Computed values

## O interstitial defect in a low-density amorphous InGaZnO4 network (5.24 g cm⁻³), at a site where it rests at charge 0 as a peroxide ion, with O bonded to Ga at 1.87 Å, Zn at 2.11 Å, and O bonded to Ga at 1.91 Å, In at 2.54 Å, Fermi level at the conduction band minimum, against ½O2
r²SCAN results
remark: a learned potential made the glass; not checked against measurements, and a related check on crystals missed; a single hole may be bound too weakly; one site in one model; a lower form of another sort isn't counted; the holes would rather be in the valence band
formation energy of the defect in the -1 charge state: 0.49 eV

## cyclic C(CHCH)CHCHCHCH adsorbed on the Ru(10-11) surface
RPBE//rev-vdW-DF2 results
remark: the same calculation in rev-vdW-DF2 missed its lab check
energy of formation from CH4(g) and H2(g): 7.69 eV

## SiH3 on O-precovered Mo(110) (8.0 O/nm²), 1.12 nm² cell
optB88-vdW//rev-vdW-DF2 results
remark: the same calculation in rev-vdW-DF2 missed its lab check on clean surfaces; the layer rearranges into a higher form than its reference, and a lower one may exist; an adsorbed state may be short-lived
energy of formation from SiH4(g) and H2(g): -1.05 eV
change in adsorption energy relative to the clean surface (positive = weaker binding): 0.91 eV